DFT results

PET-MAD-S 1.6+D3(BJ) (machine-learned potential) gives CuInBr4 in C2/m ((100) biaxial strain, ε = -1.2%) an E(ε) − E(0) of 1.801 meV/atom and a mean in-plane stress σ∥ (positive = tensile) of -0.921 GPa.

SevenNet-l3i5 (machine-learned potential) predicts that Fe5PtPd3Ni in P4mm ((100) biaxial strain, ε∥ = -1.5%, ε⊥ = 0) has an E(ε) − E(0) of 6.110 meV/atom and a mean in-plane stress σ∥ (positive = tensile) of -5.011 GPa.

DFT (r2SCAN) predicts that Ba2ZnAsBi in P21/m ((010) biaxial strain, ε = -2%) has an E(ε) − E(0) of 5.608 meV/atom and a mean in-plane stress σ∥ (positive = tensile) of -1.182 GPa.

MACE-MPA-0 (machine-learned potential) gives ZrNi2Si2 in I4/mmm (+2% biaxial strain in the (100) plane, other dimensions held) an E(ε) − E(0) of 11.86 meV/atom and a mean in-plane stress σ∥ (positive = tensile) of 6.536 GPa.